DFT results

We ran HSE06 on Pt on Cd's site in zinc-blende CdTe [F-43m] (with the pure elements as reservoirs) (remark: a hybrid suits this metal reservoir poorly; not checked against measurements) and found that its formation energy (E_F = E_g/2) is 2.03 eV, its energetically most favorable charge state, Fermi level halfway between VBM and CBM is 0.00 e, its defect formation energy ΔH_D,q (q = +1, E_F = E_V) is 1.90 eV, its defect formation energy ΔH_D,q (q = 0, E_F = E_V) is 2.03 eV and its defect formation energy ΔH_D,q (q = -1, E_F = E_V) is 3.02 eV.
We ran PBE0-D3(BJ) on r2SCAN+rVV10 geometries on one H2O molecule in a-SiN:H with 20 at.% H (Si44N62H26 model) (most stable site in a single supercell, center 2.06 Å from the nearest unperturbed host atom, shortest guest–host distance d(H–H) = 1.69 Å) (remark: not checked against measurements; the glass is a bond-switching model; for the intact gas, which may also react with the glass) and found that its insertion energy (from the gas phase, negative when bound) is -0.65 eV.
We ran r²SCAN on an O atom (bonded to 2 In and 2 Zn; to 1 In and 2 Zn without the defect; 2.78 Å from the defect) at an O vacancy holding one H (charge -1; as H on metal; the missing O was bonded to 3 In; nearest metals In at 2.0 Å, In at 2.6 Å, In at 2.9 Å, Zn at 3.1 Å and In at 3.6 Å) in amorphous InGaZnO4 of low density (4.75 g/cm³) (remark: not checked against measurements; a learned potential made the glass; metals trap two of the electrons, and in HSE06 such forms are almost never as stable as charge +1; without the cell's charged background, about 0.2 eV higher per unit of positive charge; with the core hole its sign may differ) and found that its initial-state O 1s binding energy relative to the average for oxygen in the defect-free film is 0.44 eV and its O 1s BE shift (initial state only, same atom, defective minus pristine) is 0.68 eV.
We ran HSE06 on substitutional aluminum (Al_Zn) with additional hydrogen near the a-Al2O3/a-InGaZn4O7 heterointerface (depth in a-InGaZn4O7 = 6.7 Å, relative to interface 1) (remark: one site in one model; not checked against measurements) and found that its E_b(H) at E_F = E_V of a-InGaZn4O7 (vs. free H atom, E_b > 0 means bound) is 5.09 eV, its binding energy of H relative to a free H atom (positive if bound), Fermi level at midgap of amorphous InGaZn4O7 is 3.86 eV and its E_b(H) at E_F = E_C of a-InGaZn4O7 (vs. free H atom, E_b > 0 means bound) is 2.62 eV.